- L10 AuCu (P4/mmm), -2% biaxial strain in the (001) plane: r2SCAN+D4 density of states within about 0.2 eV of the Fermi level 0.295 states/eV per atom, mean Fermi velocity 11.38 10⁵ m/s